CuBa2O2IBr (space group #107); DFT (PBEsol) (remark: doubtful: it relaxed to a cell whose proportions differ from the given one's by over 8%); density of states within about 0.4 eV of the Fermi level 0.350 states/eV per atom
Ru2NiB2 (ruthenium nickel boride) (space group #127), H_{i}⁰ defect, 40-atom cell; r²SCAN+SOC; density of states within about 0.4 eV of the Fermi level 0.609 states/eV per atom
Th7Te12 (thorium telluride) (space group #174), Te_{i}⁰ defect, 38-atom cell; r2SCAN meta-GGA; density of states within about 0.4 eV of the Fermi level 0.305 states/eV per atom
Zr3C2Sn (space group #194), V_{Zr}⁰ defect (6-fold site), 36-atom cell; HSE06 hybrid DFT; density of states within about 0.4 eV of the Fermi level 0.251 states/eV per atom
Ti2W2N3 (titanium tungsten nitride) (space group #139), W_{i}⁰ defect, 35-atom cell; DFT (PBEsol); density of states within about 0.4 eV of the Fermi level 0.419 states/eV per atom
MoVS3Se (space group Pmm2), P substituting for S (site 2 of 3), 1 in 12; r2SCAN meta-GGA; density of states within about 0.4 eV of the Fermi level 0.414 states/eV per atom
CaSb3 (calcium antimonide) (space group #12); MS-B86bl; density of states within about 0.4 eV of the Fermi level 0.214 states/eV per atom
PdAuAg4 intermetallic (space group #12), Au_{Pd}⁰ defect, 36-atom cell; r2SCAN meta-GGA; density of states within about 0.4 eV of the Fermi level 0.274 states/eV per atom
TiPd5Sb (space group P4/mmm), Pb substituting for Sb, 1 in 4; r2SCAN meta-GGA; density of states within about 0.4 eV of the Fermi level 0.535 states/eV per atom
Sr2PdSn3 intermetallic (space group #69), Pt_{Pd} defect, 1 in 4; HSE12; density of states within about 0.4 eV of the Fermi level 0.349 states/eV per atom
Pd2Se3 (palladium selenide) (space group #167), V_{Pd}⁰ defect, 30-atom cell; OFR2; density of states within about 0.4 eV of the Fermi level 0.521 states/eV per atom
Y3Pt2Ni intermetallic (space group #11), Pt_{Ni}⁰ defect, 24-atom cell; DFT (PBEsol); density of states within about 0.4 eV of the Fermi level 0.625 states/eV per atom